First-principles data

## hexagonal NiPtRu2 (#187)
GGA-PBEsol results
elastic constant C33: 483.0 GPa
elastic constant C44: 81.98 GPa
Poisson's ratio (Hill average): 0.340
longitudinal speed of sound in a polycrystal: 5.557 km/s
transverse speed of sound in a polycrystal: 2.734 km/s
elastic Debye temperature: 387.1 K

## calcite-type ZnCO3
GGA-PBEsol results
elastic constant C33: 156.2 GPa
elastic constant C44: 43.39 GPa
highest zone-centre vibration of the computed cell: 1404 cm⁻¹
Poisson's ratio (Hill average): 0.316
longitudinal speed of sound in a polycrystal: 6.782 km/s
transverse speed of sound in a polycrystal: 3.522 km/s

## O3-ScNaO2
GGA-PBEsol results
elastic constant C33: 177.6 GPa
elastic constant C44: 51.65 GPa
Poisson's ratio (Hill average): 0.223
longitudinal speed of sound in a polycrystal: 7.713 km/s
transverse speed of sound in a polycrystal: 4.603 km/s
elastic Debye temperature: 670.2 K

## L10 NiCu (P4/mmm)
GGA-PBEsol results
elastic constant C33: 250.3 GPa
elastic constant C44: 113.0 GPa
Poisson's ratio (Hill average): 0.336
longitudinal speed of sound in a polycrystal: 5.589 km/s
transverse speed of sound in a polycrystal: 2.778 km/s
elastic Debye temperature: 419.9 K